{"compound": "cupric selenide (CuSe)", "space_group": "P4₂/mmc, #131", "method": "revPBE", "density of states N(E) averaged over approximately E_F ± 0.2 eV [states/eV per atom]": 0.344, "average Fermi velocity [10⁵ m/s]": 7.491}
{"compound": "BeAgSb", "space_group": "P6₃mc, #186", "method": "LAK", "density of states N(E) averaged over approximately E_F ± 0.2 eV [states/eV per atom]": 0.056}
{"compound": "WNbS₄", "space_group": "P6̄m2, #187", "system": "(0001) in-plane biaxial strain of +3%", "method": "PBE", "density of states N(E) averaged over approximately E_F ± 0.2 eV [states/eV per atom]": 0.463}
{"compound": "TaTi3Si2Ge2", "space_group": "Pmmm", "method": "rSCAN", "density of states N(E) averaged over approximately E_F ± 0.2 eV [states/eV per atom]": 0.548}